DFT results

- CH₂C(CH)N/Mo(111) adsorption system: rev-vdW-DF2 shortest bond from adsorbate C to surface Mo 2.20 Å, shortest bond from adsorbate N to surface Mo 2.15 Å, longest C-H bond length within the adsorbate 1.11 Å, longest C-C bond length within the adsorbate 1.45 Å, C-N bond length within the adsorbate 1.41 Å